DFT results

* amorphous InGaZnO4 of low density (5.53 g/cm³), O atom (bonded to 2 In and 1 Zn; to 2 In, 1 Ga and 1 Zn without the defect; 1.74 Å from the defect) at interstitial H (charge -1; as a hydroxyl; nearest metals In at 2.5 Å, Ga at 2.6 Å, In at 2.8 Å, In at 2.8 Å and Zn at 2.9 Å): DFT-r2SCAN (remark: not checked against measurements; a learned potential made the glass; it may ionize in a larger cell; metals trap two of the electrons, and in HSE06 such forms are almost never as stable as charge +1; without the cell's charged background, about 0.2 eV higher per unit of positive charge; with the core hole its sign may differ) initial-state O 1s core-level binding energy shift relative to the O average in the defect-free film -0.28 eV, O 1s BE shift (initial state only, same atom, defective minus pristine) -0.24 eV